When Mo2NbTa2VW2 in Cmcm is calculated with PET-MAD-S 1.6 (machine-learned potential), the incompressibility is 179 GPa.
We ran MACE-MPA-0 (machine-learned potential) on CuIn4 in P4/nbm and found that its incompressibility is 42 GPa.
When Al2SiTe in I-42d is calculated with r2SCAN meta-GGA, the incompressibility is 59 GPa.
We ran rVV10 on CaO6S2 in R3 and found that its incompressibility is 13 GPa.
We ran r2SCAN meta-GGA on CaMgO8Ti4 in Amm2 and found that its incompressibility is 202 GPa.
We ran MACE-MPA-0 (machine-learned potential) on GeO8Pb3 in P2 and found that its incompressibility is 127 GPa.
When Cu2GaLa2 in P4/mbm is calculated with SevenNet-l3i5 (machine-learned potential), the incompressibility is 51 GPa.
We ran DFT (PBEsol) on CoCuNiTi in P4mm and found that its incompressibility is 193 GPa.